Simulation summary

[PET-OMAD-S (machine-learned potential)] In2Zn3O6 (space group R3m): softest optical mode frequency at q = 0 (negative if unstable) = 51.84 1/cm
[HSE06] Al2Bi2BaO7 (space group R32): softest optical mode frequency at q = 0 (negative if unstable) = 35.85 1/cm
[PBEsol] LaGaSe2 (space group P21), +3% biaxial strain in the (001) plane: softest optical mode frequency at q = 0 (negative if unstable) = 45.27 1/cm
[PET-MAD-S 1.6 (machine-learned potential)] Al2Ga2N3As (space group P3m1), +3% biaxial strain parallel to (0001): softest optical mode frequency at q = 0 (negative if unstable) = 82.44 1/cm
[N12] IrAlLi2O4 (space group P2/m): softest optical mode frequency at q = 0 (negative if unstable) = 111.6 1/cm, mean high-frequency relative permittivity = 4.357, isotropically averaged refractive index n(λ → ∞) = 2.087
[r2SCAN] InCu2LaO4 (space group P-3m1), -1.5% biaxial strain parallel to (0001): softest optical mode frequency at q = 0 (negative if unstable) = 30.85 1/cm
[r2SCAN] Ni2LaSbAs (space group Cmcm): softest optical mode frequency at q = 0 (negative if unstable) = -45.47 1/cm
[PBEsol] In2Au3Ni (space group P-3m1): softest optical mode frequency at q = 0 (negative if unstable) = 19.39 1/cm
[PBEsol] AlInGa2As3Sb (space group Amm2), +4.5% biaxial strain in the (001) plane, other dimensions held: softest optical mode frequency at q = 0 (negative if unstable) = 39.78 1/cm
[HISS] InVO2 (space group R-3m): softest optical mode frequency at q = 0 (negative if unstable) = 74.90 1/cm
[HSE06] ZnLaSbN (space group R3m): softest optical mode frequency at q = 0 (negative if unstable) = 76.85 1/cm
[r2SCAN] TaPtCuZn (space group F-43m): softest optical mode frequency at q = 0 (negative if unstable) = 115.5 1/cm
[PET-OMAD-S (machine-learned potential)] InGa5Sb6 (space group R3), -1% biaxial strain in the (0001) plane: softest optical mode frequency at q = 0 (negative if unstable) = 35.71 1/cm
[HSE06] IrTi5 (space group Cmmm): softest optical mode frequency at q = 0 (negative if unstable) = 88.69 1/cm
[PET-OMAD-S (machine-learned potential)] Ge5SSe2Te2 (space group R3m): softest optical mode frequency at q = 0 (negative if unstable) = 41.99 1/cm
[SevenNet-l3i5 (machine-learned potential)] GaAuZr6 (space group Pm-3): softest optical mode frequency at q = 0 (negative if unstable) = 76.29 1/cm
[HSE06] Pd5GeP (space group P4/mmm): softest optical mode frequency at q = 0 (negative if unstable) = 75.70 1/cm
[HSE03] SnCuAuMg (space group F-43m), lattice fixed to that of MgNiCuSn: softest optical mode frequency at q = 0 (negative if unstable) = 115.3 1/cm
[MACE-MPA-0 (machine-learned potential)] WVTi (space group P4/nmm): softest optical mode frequency at q = 0 (negative if unstable) = 62.91 1/cm
[PBEsol] MoKCs2Br6 (space group Fm-3m), lattice fixed to that of Cs2KMoCl6: softest optical mode frequency at q = 0 (negative if unstable) = -26.04 1/cm
[PBEsol] La4AlGa3 (space group Cm), +1% biaxial strain in the (001) plane: softest optical mode frequency at q = 0 (negative if unstable) = 61.31 1/cm
[PBEsol] TaNbCo4Al6 (space group I4/mmm), +1% biaxial strain in the (100) plane, other dimensions held: softest optical mode frequency at q = 0 (negative if unstable) = 111.6 1/cm
[r2SCAN] cubic double perovskite barium zinc tungstate, +1.2% biaxial strain parallel to (110): softest optical mode frequency at q = 0 (negative if unstable) = 113.3 1/cm
[r2SCAN+D3(BJ)] CdI2-type hafnium disulfide: softest optical mode frequency at q = 0 (negative if unstable) = 157.9 1/cm, directionally averaged lattice thermal conductivity κL at 300 K = 13.67 W m⁻¹ K⁻¹, phonon thermal conductivity perpendicular to the c-axis at 300 K = 19.09 W m⁻¹ K⁻¹, lattice contribution to the c-axis thermal conductivity at 300 K = 2.832 W m⁻¹ K⁻¹, average lattice thermal conductivity of the isotopically pure crystal at 300 K = 13.77 W m⁻¹ K⁻¹